Calculated properties

Crystal; Space group; System; Functional; Remark; Result
a-Ga2O3; -; O atom (neighbours Ga at 1.82 Å (which has 4 O), Ga at 1.90 Å (5 O), Ga at 1.97 Å (5 O)), quenched, defect-free, sample ID 3, 1 eV broadening applied, energy calibrant: measured ZnO peak; r2SCAN with half a core hole; "such values missed their lab check; a learned potential made the glass"; "O K-edge absorption onset at a cross section of 0.25 Mb 532.81 eV; absorption-weighted mean photon energy ⟨E⟩ at the O K edge from 528 to 548 eV 539.43 eV; E_peak (O K-edge XAS, peak 1 of 3) 534.8 eV; O K-edge absorption peak energy (2nd of 3 peaks) 538.4 eV; O K-edge absorption peak energy (3rd of 3 peaks) 541.4 eV"
the reaction Si2H6* + I* → SiH3SiH2* + HI* on Si-terminated HfSi(210) (axes b < c < a); -; -; RPBE//rev-vdW-DF2; not checked against measurements; reaction energy at infinite separation of the adsorbed species 0.84 eV
electron-impact cracking of N2H gas to NH⁺ + N + 2e⁻; -; parent molecule: diazenyl radical; r2SCAN-D4//ωB97X-D3(BJ); "not checked against measurements; a ground state's spin is unsure; the neutral has a lower form"; thermochemical threshold Eth(0 K) 19.54 eV
HfO2 in the orthorhombic Pbcn structure with 3.12% Mg on the cation sublattice and 1.56% charge-compensating vacancies on the O sublattice; -; Hf31MgO63 SQS supercell, one configuration, matched to the polar phase's (001) plane at 0% biaxial strain, own lowest-energy orientation; DFT (PBEsol); not checked against measurements; "minimum pseudocubic lattice parameter 5.015 Å; intermediate axis length of the pseudocubic unit cell 5.221 Å; largest pseudocubic lattice parameter 5.594 Å"
Si(100)-(2×1), with one F on each dimer atom; -; etch step (*Si)2(*SiF)Si• + C2F6(g) → (*Si)2(*SiF)SiF + CF3(CF2)(g) (the dangling bond taking F from C2F6), 1.18 nm² cell; HSE06-D3(BJ)//r2SCAN+rVV10 with a ωB97M-V cluster correction; not checked against measurements; "adsorption energy E_ads prior to reaction, with negative values for exothermic adsorption -0.21 eV; overall reaction energy, separated reactants to separated products -0.33 eV; ΔE from separated reactants to adsorbed products, prior to desorption -0.53 eV; desorption energy (E_des) of the gas-phase product 0.20 eV"
Cu; #225; step kink (step edge ∥ [1-10]) on the (110) surface, calculated on vicinal (15 17 -3) with 9.5 Å wide terraces and a kink–kink distance of 7.6 Å, no reconstruction; RPBE on rescaled PBEsol geometries; "the same calculation in r2SCAN+rVV10 missed its lab check; not converged with the slab's thickness or the k-mesh"; "kink formation energy Ek 139 meV; estimated mean kink–kink distance for noninteracting thermal kinks at T = 25 °C 29 nm; estimated mean kink–kink distance for noninteracting thermal kinks at T = 200 °C 4.1 nm; estimated mean kink–kink distance for noninteracting thermal kinks at T = 400 °C 1.6 nm"
GaN, layered hexagonal, buckling suppressed by constraint, Lu dopant on 25% of cation sites; -; zero pressure, one Ga36Lu12N48 SQS; HSE06 on r2SCAN+rVV10 geometries; not checked against measurements; energy relative to the wurtzite phase 305.9 meV per formula unit
SiH2OCH(CH2N(CH3)2)(CH3)* → dmap* + SiH2* on Ni(111); -; dmap: 1-dimethylamino-2-propoxide; rev-vdW-DF2; -; "O–Si distance in the transition state, breaking bond 2.38 Å; magnitude of the imaginary frequency at the transition state in the rigid-slab approximation 169 cm⁻¹; q_Bader(ads) at the TS -0.05 e; change in forward activation energy on including zero-point energy -0.03 eV"
wurtzite polymorph of Al0.75Sc0.25N with As substituting for 8.33 of every 100 anions; -; zero pressure, one Al36Sc12N44As4 SQS; DFT (r2SCAN); the same calculation in r2SCAN+rVV10 missed its lab check; "high-frequency dielectric constant perpendicular to the c axis 5.42; optical dielectric constant along the c-axis 5.87"
O interstitial in low-density amorphous InGaZnO4 (4.75 g/cm³); -; site with a peroxide configuration at q = 0, O–Ga and O–Zn bonds of 1.91 and 2.03 Å on one O and 1.89 and 2.20 Å on the other, respectively; hybrid DFT (HSE06); "a learned potential made the glass; not checked against measurements, and a related check on crystals missed; a single hole may be bound too weakly; one site in one model; a lower form of another sort isn't counted"; effective Hubbard correlation energy U of the defect -0.96 eV
α-quartz SiO2; P3221; Fe on Si's site, charge 0, spin 2, about C2 symmetry, nucleus: Si with 4 O at 1.60 to 1.62 Å, 3.2 Å from the atom with the most spin, mean of 2 alike; r2SCAN on HSE06 geometries; -; net spin within the atom's Voronoi cell 0.015 electrons
AlEt3 adsorbed on Ru(0001), with a full layer of H in fcc hollows; -; coverage 0.99 per nm², intact; rev-vdW-DF2; "not checked against measurements; counts from the monomer, though the vapour can be largely dimers"; Ead (negative values indicate attraction to the surface) -0.75 eV
gas-phase dissociative electron attachment e⁻ + HfCl3(NHMe) → HfCl3⁻ + NHMe; -; -; CCSD(T)//ωB97X-D3(BJ); not checked against measurements; thermochemical threshold Eth(0 K) 2.99 eV
t-ZrO2:Ga (P42/nmc) with 12.5% Ga on the cation sublattice and 3.12% charge-compensating V_O on the O sublattice; -; Zr28Ga4O62 SQS supercell, one configuration, matched to the polar phase's (111) plane at +2% biaxial strain, own lowest-energy orientation; HSE06 on r2SCAN+rVV10 geometries; "not checked against measurements; the tetragonal cell is distorted, and is tetragonal only on average"; computed band gap (counting any defect levels) 5.50 eV
RuF5 adsorbed at the Ru/Si-terminated (110) face of CsCl-type RuSi; -; -; detailed balance with unit sticking on r2SCAN+rVV10//rev-vdW-DF2; "the same calculation in rev-vdW-DF2 missed its lab check on binding energies; some starts fell apart, so it may be short-lived"; "log10 of the desorption rate constant in s⁻¹ at 200 °C -31.6; log10 of the desorption rate constant in s⁻¹ at 300 °C -23.4; log10 of the desorption rate constant in s⁻¹ at 400 °C -17.6"
amorphous HfO2 with 6.7 OH per nm²; -; reaction O-H* + AlMe2(OiPr) → O-AlMe(OiPr)* + CH4 (AlMe2(OiPr) = isopropoxodimethylaluminium), 1.19 nm² cell; rev-vdW-DF2//r2SCAN+rVV10; "not checked against measurements; one patch of a glass that a learned potential made"; "reaction energy with the products still adsorbed, referenced to the separated reactants -3.10 eV; overall reaction energy, separated reactants to separated products -2.88 eV; annealed-surface reaction energy, separated reactants to separated products -3.16 eV; product desorption energy 0.22 eV"
clean (0001) surface of ruthenium versus AlN(0001) with 3/4 ML of NH2 and 1/4 ML of NH3 bound atop the surface Al atoms; -; initial uptake of tricarbonyl(1,3-cyclohexadiene)ruthenium with no inhibitor, precursor pressure at the surface 10 Pa; transition-state theory on r2SCAN+rVV10 (no better than guessing on published processes); "this method missed its lab check on sticking probabilities; first steps on ideal surfaces, not a film's selectivity; this approach missed its lab check on selectivity; uptake on Ru(0001) may be too high"; "log10(R_Ru(0001)/R_AlN) for uptake at 150 °C 23.0; log10(R_Ru(0001)/R_AlN) for uptake at 250 °C 19.4; log10(R_Ru(0001)/R_AlN) for uptake at 350 °C 17.0"
polar dissociation of an isolated NbCl4(NCO) molecule to NbCl3(NCO)⁺ and Cl⁻ by electron impact; -; -; B2GP-PLYP-D3(BJ)//ωB97X-D3(BJ); not checked against measurements; thermochemical threshold Eth(0 K) 7.01 eV
the gas-phase reaction CH3NHCH2CH2N(CH3)CH3 → CH3N(CH3)CH2CH2NCH2 + H2; -; -; r2SCAN+rVV10//PBE0-D3(BJ); not checked against measurements; reaction enthalpy at 298 K 102.2 kJ/mol
WSi2; #139; substitutional Sn on the Si site at a stacking fault on the (110) plane, one half-crystal displaced by 1/4[1-11] relative to the other; DFT (r2SCAN); not checked against measurements; "E_seg at the site nearest the fault plane, negative for binding 0.116 eV; segregation energy at the lowest-energy site near the fault (negative = bound) -0.012 eV"
Al3Zr; #139; off-center H on the Al site, Al 4c site, D0_23 structure; RPBE; not checked against measurements; "formation energy above that of the most favorable H site, at the Al-rich extreme where the formation energy of a native defect falls to zero 1.58 eV; formation energy above that of the most favorable H site, at the Zr-rich extreme where the formation energy of a native defect falls to zero 0.69 eV; relative formation energy of H (most stable site = 0) at chemical potentials midway between the two limits 1.09 eV"
Al5W; P6322; interstitial Cl; DFT (PBEsol); "not checked against measurements; may not be converged with the cell's size"; "formation energy above that of the most favorable Cl site, at the Al-rich extreme where the formation energy of a native defect falls to zero 2.04 eV; formation energy above that of the most favorable Cl site, at the W-rich extreme where the formation energy of a native defect falls to zero 1.42 eV; relative formation energy of Cl (most stable site = 0) at chemical potentials midway between the two limits 1.17 eV"
C6H5N3 binding to [Cr(H2O)6]³⁺ in water (giving [Cr(C6H5N3)(H2O)5]³⁺ + H2O); -; ligand, in any protonation state: benzotriazole; ωB97M-V/SMD//B3LYP-D4 with no outer waters; "this method missed its lab check; the method's mean absolute error on like measurements is 8.1 log units"; "log stability constant (log₁₀ K) at 25 °C 1.0; ΔrG⦵(25 °C) -6.0 kJ/mol"
clean Si(001)-(2×1); -; reaction Sb (adatom) + Si (top layer) → Sb (top layer) + Si (adatom) (incorporation of an adatom), cell cross-section 2.36 nm² parallel to the surface; RPBE//r2SCAN+rVV10; not checked against measurements; ΔE_inc (negative if favourable) -0.10 eV
B19 WIr; #51; r2SCAN-relaxed structure, b < a < c; r2SCAN + Boltzmann transport with a constant relaxation time; this method missed its lab check on Hall coefficients for a constant mean free path; "ordinary RH (B ∥ a, B → 0, 295 K) 2.18 ×10⁻¹⁰ m³/C; ordinary Hall coefficient for B ∥ b and ωcτ ≪ 1 at 295 K (RH < 0 for electrons) 2.73 ×10⁻¹⁰ m³/C; low-field ordinary Hall coefficient RH at 295 K for B ∥ c 1.22 ×10⁻¹⁰ m³/C; orientation-averaged normal Hall coefficient at 295 K (low field, negative for n-type conduction) 2.04 ×10⁻¹⁰ m³/C"
the reaction AlH2(N(CH3)3)* → AlH2* + N(CH3)3* on Al/Rh-terminated RhAl(110); -; -; harmonic transition-state theory on optB88-vdW//rev-vdW-DF2; the same calculation in rev-vdW-DF2 missed its lab check on barriers; "log10 k_fwd (s⁻¹) at 200 °C 5.9; log10 k_fwd (s⁻¹) at 300 °C 7.2; log10 k_fwd (s⁻¹) at 400 °C 8.2; lg(k_rev/s⁻¹) at 300 °C, site-normalised, unit coverages 8.6"
Ge; #227; H in an interstitial site at the coherent twin boundary with (111) twin plane, defect charge of +1; r2SCAN (VASP); not checked against measurements; segregation energy at the lowest-energy site in the fault (negative = bound) -0.097 eV
Mo; Im-3m; Ti-C pair (Ti on Mo's site and interstitial C), 108-site supercell, 1.93 Å apart, sharing 4 host neighbours, C beside 5 Mo; DFT (r2SCAN); -; "change in total relaxation volume on association of the two defects -0.9 Å³; largest displacement among the host lattice atoms 0.35 Å; net Bader charge of titanium 1.25 e; minimum Ti-Mo distance 2.61 Å; displacement of Ti from the ideal lattice site 0.37 Å; net Bader charge of carbon -1.55 e"
clean (100) facet of the cubic polymorph of TaN (distorted structure); -; C atom (bonded to 3 H and Al) of intact adsorbed AlMe3, coverage 0.65 × 10¹⁴ cm⁻²; r2SCAN ΔSCF on r2SCAN+rVV10 geometries; "its lab check passed, but had no case like this; the thin slab distorts; the surface is metastable, as it has a lower form; the slab is probably too thin, so it may be 0.4 eV off"; C 1s binding energy (referenced to the Fermi level, calibrated to one measured line) 284.32 eV
zinc-blende Si0.5Ge0.5; -; vacancy–carbon defect pair (V_Si–C_Si), alloy with ordered site occupancy, spin-only moment 1 μ_B at charge state -1, 0 μ_B at charge state -2; DFT (r2SCAN); "the spin is unsure; the same atoms are lower as another defect; from an extrapolated curve; such barriers missed their lab check, and real ones can be far lower"; "Eb,n (classical, CC diagram, q = -1 before capture) 0.03 eV; classical hole capture barrier at charge -2 from the configuration coordinate diagram 0.67 eV"
complexation reaction [In(H2O)6]³⁺ + C10H8N2 = [In(C10H8N2)(H2O)4]³⁺ + 2 H2O in water; -; ligand, in any protonation state: 2,2′-bipyridine; ωB97M-V/SMD//B3LYP-D4 with no outer waters; "this method missed its lab check; the method's mean absolute error on like measurements is 8.1 log units"; "log stability constant (log₁₀ K) at 25 °C 12.0; ΔrG⦵(25 °C) -68.4 kJ/mol"
IrAl; #221; free-standing [111] nanowire (d = 0.44 nm), 6 atoms per unit cell, composition Al3Ir3; PBEsol on rescaled r2SCAN geometries; -; "maximum atomic magnetic moment 0.32 Bohr magnetons; minimum local magnetic moment (negative if antiparallel to the largest) 0.00 Bohr magnetons; net total of the atom-resolved magnetic moments (6-atom cell) 0.96 Bohr magnetons"